First-principles data

crystal	symmetry	method	remark	result
Zn6CdSi42P6	P-31m	r²SCAN+rVV10	-	mean surface energy of the equilibrium shape 0.35 J/m²; share of the equilibrium shape on its main form of face 84 %; flatness of the equilibrium shape 9.32; elongation of the equilibrium shape 1; sphericity of the equilibrium shape 0.46
Ni2GeAs	R-3m	r²SCAN+rVV10	-	formation energy -0.09 eV per atom
K5As4	P-1	r²SCAN+rVV10	the magnetic order is undecided	largest atomic moment 0.04 μB; magnetisation 0.01 T; size of the spin polarisation at Fermi level 7 %
(130)-oriented Zr7Sc2N10 surface	Cmcm	r2SCAN	-	surface energy 1.64 J/m²